Formula; System; Theory; Remark; Result
O-vacancy defect near the interface of an amorphous SiO2 film on amorphous InGaZnO4 (model #2); distance to interface 1 = 2.3 Å, in a-InGaZnO4, nearest neighbors 1 × Ga, 1 × In, 1 × Zn; HISS; "one site in one model; a metastable level in HSE06; includes a wider rearrangement of the stack; the same calculation in HSE06 missed its lab check"; trap energy E_T − E_V for the +1/0 transition, with respect to the a-InGaZnO4 valence band 2.35 eV
O-deficient site (V_O) with added S close to the a-Al2O3/a-InGaZnO4 interface; d_int = 6.4 Å (in a-InGaZnO4, from interface #1); DFT-r2SCAN; "one site in one model; the glass itself may hold the carrier; its depth differs with its charge; the same calculation in HSE06 missed its lab check"; trap energy E_T − E_V for the +2/0 transition, with respect to the a-InGaZnO4 valence band 1.21 eV